| Compound | Symmetry | Functional | Shear modulus [GPa] | Young's modulus [GPa] |
|---|---|---|---|---|
| Bi4CdCaBa4 | I222 | r²SCAN+rVV10 | 13 | 34 |
| RhTaGe | Pnma | DFT (r2SCAN) | 101 | 266 |
| Ba2Sb | I4/mmm | r²SCAN+rVV10 | 17 | 41 |
| Cr3AlO6 | R3 | r²SCAN+U | 132 | 334 |
| ZnPd2Zr | Fm-3m | DFT (PBE) | 23 | 65 |
| VNbC2 | R-3m | DFT (r2SCAN) | 213 | 512 |
| TaHg2KF6 | Fm-3m | DFT (r2SCAN) | 3 | 10 |
| Rb2O2 | Pnma | DFT (r2SCAN) | 12 | 32 |
| Al3BC | P6_3/mmc | DFT (r2SCAN) | 141 | 324 |
| CsCl-type LuHg | Pm-3m | DFT (r2SCAN) | 34 | 89 |
| Hg3PtCs | Pm-3m | r²SCAN+rVV10 | 17 | 47 |
| MgCuLaTe3 | Cmcm | r²SCAN+rVV10 | 22 | 59 |